Q: What does HSE06 on r2SCAN geometries give for an O atom (bonded to 1 In and 2 Ga at 1.77 to 2.10 Å) in amorphous In-Ga mixed oxide with a molar In-to-Ga ratio of 1:2 (defect-free, quenched sample 5) (remark: such values missed their lab check; a learned potential made the glass)?
A: The ¹⁷O QCC (C_Q) is 4.47 MHz.

Q: What does ωB97X-D3(BJ) give for the protolytic elimination of HBr from MoO2BrI + HI to form MoO2I2 in the gas phase?
A: The Mo-I distance (new bond, first product) is 2.57 Å, the Mayer bond order (MBO) of the newly formed Mo–I bond in the first product is 1.12, the net atomic charge of Mo in the first product by Hirshfeld partitioning is 0.75 e, the r(H–Br) for the bond formed in the second product is 1.42 Å and the Mayer bond order (MBO) of the newly formed H–Br bond in the second product is 0.99.

Task: estimate the r2SCAN+rVV10 result for polar Pca2₁ HfO2 with cation-site fractions of 6.25% Y and 6.25% V (stress-free, one quasi-random Hf28Y2V2O64 cell) (remark: not checked against measurements).
Answer: Hill-averaged bulk modulus 188 GPa and shear modulus (Voigt–Reuss–Hill average) 94 GPa

Task: estimate the HISS result for the nitrogen-vacancy–hydrogen complex near the interface of Al2O3-capped GaN(0001) (0.9 Å into the GaN from interface 2, the N face, (000-1), of GaN against Al2O3) (remark: one site in one model; includes a wider rearrangement of the stack; the passivant doesn't stay bonded at the defect; an unsure charge correction; not checked against measurements).
Answer: energy change upon passivation, with atoms supplied by or released as H2 molecules and the Fermi energy at the center of the GaN bandgap (negative when exothermic) 0.11 eV